- chlorine-passivated Si(100)-2×1 surface with one chlorine atom on each dimer atom, etch step (*O)(*Si)(*SiCl)SiCl + HCl(g) → (*O)(*SiCl)SiCl2 + *SiH (HCl breaking the Si-Si back bond; O inserted in one of its back bonds), 1.18 nm² cell: HSE06-D3(BJ)//r2SCAN+rVV10 with a ωB97M-V cluster correction (remark: not checked against measurements) binding energy of the reactant to the surface (negative if bound) -0.14 eV, ΔE (separated reactants → product) -0.65 eV